Computed values

Formula, Symmetry, Theory, Bulk modulus B0 [GPa]
Nb5Fe, Cmmm, MACE-MPA-0 (machine-learned potential), 193
monoclinic zirconium niobium carbide Zr₂Nb₂C₃, "C2/m, No. 12", r2SCAN, 206
orthorhombic TiPdAu₂ intermetallic, "Pmmn, No. 59", PET-OMat-S (machine-learned potential), 158
tetragonal TaV₂Co₅ intermetallic, "I4/mmm, No. 139", PBEsol, 260
HfNbCN, P3m1, PET-MAD-S 1.6 (machine-learned potential), 248
orthorhombic Fe₃Co₃Ga₂ intermetallic, "Pmmm, No. 47", MACE-MPA-0 (machine-learned potential), 184
IrSnSe, P21/c, PET-MAD-S 1.6 (machine-learned potential), 115
orthorhombic Y₃Ir₂Pd intermetallic, "Cmmm, No. 65", PET-OMat-S (machine-learned potential), 112
trigonal AlInSi₂S₆, "P312, No. 149", r²SCAN+D3(BJ), 40
orthorhombic CuAsSe₂, "Pnma, No. 62", MACE-MPA-0+D3(BJ) (machine-learned potential), 50
orthorhombic Nb₃WMo₈ intermetallic, "Immm, No. 71", PBEsol, 259
rhombohedral tin lanthanum lead oxide SnLa₂PbO₆, "R3, No. 146", MACE-MPA-0+D3(BJ) (machine-learned potential), 77
monoclinic LiCaMgSiN₃, "C2/m, No. 12", PET-MAD-S 1.6 (machine-learned potential), 106
tetragonal MgSc₂Sn₂ intermetallic, "P4/mbm, No. 127", PBEsol, 70
tetragonal magnesium silver titanium sulfide MgAg₂TiS₄, "I4̄, No. 82", r2SCAN, 61
orthorhombic In₇N₂PAs₄, "Imm2, No. 44", SevenNet-0 (machine-learned potential), 56
monoclinic SrCaPd₂Ga₄Si₂, "C2, No. 5", r2SCAN, 85
Co2Pd2Ni5, C2/m, SevenNet-0 (machine-learned potential), 214
orthorhombic HfZrTa₂Sn₂ intermetallic, "Fmm2, No. 42", r2SCAN, 140
rhombohedral BeCd₄SSe₄, "R3m, No. 160", PET-OMAD-S+D3(BJ) (machine-learned potential), 60
monoclinic niobium palladium sulfide Nb₂PdS₆, "C2/m, No. 12", r²SCAN+D3(BJ), 48
rhombohedral scandium bismuth sulfide ScBi₃S₆, "R3̄, No. 148", r2SCAN, 49
triclinic SrSi₇P₁₀, "P1, No. 1", PET-OMat-S+D3(BJ) (machine-learned potential), 57
rhombohedral barium strontium rhodium germanide BaSrRhGe, "R3m, No. 160", PET-MAD-S 1.6 (machine-learned potential), 23